Simulation summary

orthorhombic GaCl (gallium monochloride) in Cmcm, orthorhombic
functional: optB88-vdW
lowest optical phonon at the zone centre (negative if imaginary): 38.35 cm⁻¹

trigonal YIn₂S₃ in P-3m1, trigonal
functional: r²SCAN
lowest optical phonon at the zone centre (negative if imaginary): -59.10 cm⁻¹

tetragonal Ag₂AuTlTiSe₄ in P-42m, tetragonal
functional: HSE06
lowest optical phonon at the zone centre (negative if imaginary): 25.73 cm⁻¹

trigonal MgCdZnO₃ in P-3m1, trigonal, under uniaxial strain of -3% in the [0001] direction, other dimensions fixed
functional: r2SCAN+D4
lowest optical phonon at the zone centre (negative if imaginary): 68.16 cm⁻¹
mean electronic relative permittivity: 4.347
long-wavelength refractive index (mean over directions): 2.085